α-germanium selenide, point defect Nb<sub>Ge</sub> | r²SCAN+rVV10 (remark: the spin is unsure) | unpaired-spin count for q = +2 1 | unpaired-spin count for q = +1 2 | unpaired-spin count for q = 0 3 | unpaired-spin count for q = -1 2 | unpaired-spin count for q = -2 1 | Nb site-projected magnetic moment inside the PAW augmentation sphere, defect charge +2 0.81 Bohr magnetons
3C-silicon carbide (space group F-43m), point defect B<sub>Si</sub> | r²SCAN | unpaired-spin count for q = 0 1 | unpaired-spin count for q = -1 0.0